Calculated properties

amorphous InGaZnO4 of low density (5.53 g/cm³), O atom (bonded to 1 In and 2 Ga; 3.07 Å from the defect) (the higher in coupling of 2 such) at an O vacancy (charge 0; the missing O was bonded to 1 Ga and 2 Zn; nearest metals Ga at 1.4 Å, Zn at 1.8 Å, Ga at 2.9 Å, Zn at 3.1 Å and Ga at 3.8 Å)
functional: r2SCAN
remark: such values missed their lab check; a learned potential made the glass
quadrupole coupling C_Q of ¹⁷O: 5.77 MHz
field-gradient asymmetry η: 0.50